Computed values

[DD-r2SCAN] c-Si, nearest-neighbor Se_Si–Cl_i pair, charge-state-specific ground-state geometry: Ω_rel for q = +1 with EF at the valence-band maximum = 23.8 Å³, relaxation volume of the defect with charge +1, electron chemical potential at the CBM = 21.1 Å³, minimum dE_f/dε over defect orientations for biaxial tensile strain in the (001) plane, q = +1, EF at the VBM = -207 meV/%, maximum dE_f/dε over defect orientations for biaxial tensile strain in the (001) plane, q = +1, EF at the VBM = -176 meV/%, lowest slope of formation energy vs. tensile strain among defect orientations, uniaxial stress along [110], charge +1, Fermi level at the valence band maximum = -214 meV/%, upper limit over orientations of the formation energy vs. tensile strain slope, uniaxial stress along [110], charge +1, Fermi energy at the valence band edge = 20 meV/%
[r2SCAN] alpha-Al2O3 (R-3c), Ga on Al's site next to Si on Al's site, in its lowest form at each charge (remark: not checked against measurements): Ω_rel for q = -1 with EF at the valence-band maximum = 11.4 Å³, relaxation volume of the defect with charge -1, electron chemical potential at the CBM = 3.4 Å³, strain derivative of the defect formation energy, dE_f/dε, for biaxial tension in the (001) plane, q = -1, EF at the VBM = -440 meV/%, formation energy change per unit tensile strain under [100] uniaxial stress, q = -1, EF at the valence band maximum = -155 meV/%
[HSE06] BN (F-43m), Si on B's site next to Si on B's site, in its lowest form at each charge (remark: the pair may not be bound; not checked against measurements): Ω_rel for q = +2 with EF at the valence-band maximum = 13.9 Å³, relaxation volume of the defect with charge +2, electron chemical potential at the CBM = 15.0 Å³, minimum dE_f/dε over defect orientations for biaxial tensile strain in the (001) plane, q = +2, EF at the VBM = -550 meV/%, maximum dE_f/dε over defect orientations for biaxial tensile strain in the (001) plane, q = +2, EF at the VBM = -545 meV/%, lowest slope of formation energy vs. tensile strain among defect orientations, uniaxial stress along [110], charge +2, Fermi level at the valence band maximum = -277 meV/%, upper limit over orientations of the formation energy vs. tensile strain slope, uniaxial stress along [110], charge +2, Fermi energy at the valence band edge = -273 meV/%
[HSE06] cubic In2O3, nearest-neighbor Ga_In–V_In pair, charge-state-specific ground-state geometry (remark: an unsure charge correction; not checked against measurements): Ω_rel for q = -3 with EF at the valence-band maximum = 1.7 Å³, relaxation volume of the defect with charge -3, electron chemical potential at the CBM = -16.1 Å³